Simulation summary

Within r2SCAN+D4, BiSeBr (P21/m) is found to have a calculated band gap of 1.5 eV. Experiment gives BiSeBr (Pnma) an optical gap of 1.54 eV (light polarised E perpendicular to c).

Within HSE06, SrMgCo2Si2 (No. 164) (remark: doubtful) is found to have an elastic constant C44 of 39.85 GPa, a Poisson's ratio (Voigt–Reuss–Hill average) of 0.186, a polycrystalline P-wave velocity of 5.542 km s⁻¹, a polycrystalline transverse sound velocity of 3.442 km s⁻¹ and a Debye temperature derived from elastic moduli of 424.5 K.